DFT results

We ran HSE06 on Lu on Hf's site next to Sr on Hf's site in monoclinic HfO2 (P21/c) (remark: the host may rearrange around Lu_Hf–Sr_Hf(+2); the host may rearrange around Sr_Hf(+2)) and found that its association energy for Fermi level at the host's own trapped hole's level (positive = bound) is 0.14 eV.
When a complex of a vacant Si site and Hf replacing Si in low quartz (silica) is calculated with HSE06 (remark: the host may rearrange around Hf_Si–v_Si(-1); Hf_Si–v_Si can rearrange into a lower defect), the association energy for Fermi level in the middle of the gap (positive = bound) is 3.84 eV.
We ran HSE06 on a complex of Sr replacing Zr and Nb replacing Zr in monoclinic zirconium dioxide (No. 14) (remark: the host may rearrange around Nb_Zr–Sr_Zr(+1); the host may rearrange around Sr_Zr(0)) and found that its association energy for Nb$_\text{Zr}$[+] + Sr$_\text{Zr}$[0] -> (Nb$_\text{Zr}$-Sr$_\text{Zr}$)[+] (positive = bound) is 0.16 eV.